Formula & Symmetry & Case & Functional & Theoretical bandgap energy [eV] \\
\hline
Cu2CrSe4 & I-42m, no. 121 & free-standing 2D crystal, 1L nanosheet & HISS & 1.28 \\
Pd3In2As & Cmc21 & - & hybrid DFT (HSE06) & 0.00 \\
Co4Ni3Pt2Cu & Cm, no. 8 & - & DFT (PBEsol) & 0.00 \\
Pb4SnSSe4 & I4/m & (100) surface, 14.3 Å film & N12-SX & 0.91 \\
HgTl & Pm-3m & (110) surface, 13.3 Å film & DFT (PBEsol) & 0.00 \\
La8P4SeS2 & C2/m, no. 12 & - & HSEsol & 0.00 \\
TiTaMo2 (001) & Cmcm, no. 63 & film 9.0 angstroms in thickness & HSE03 & 0.00 \\
K4InGa3S8 & P1 & - & HSEsol & 3.49 \\